DFT results

At the DFT-PBEsol level, Mn3Ni2IrSi6 (C2/m, No. 12) shows a θD^el of 456.8 K.
At the DFT-PBEsol level, CaSrSTe (R3m, No. 160) shows a θD^el of 284.7 K.
According to DFT-PBEsol, Zr2TaC2 (C2/c) has a θD^el of 516.9 K.
According to DFT (r2SCAN), Cs4Au2PBi (Amm2) has a θD^el of 87.48 K.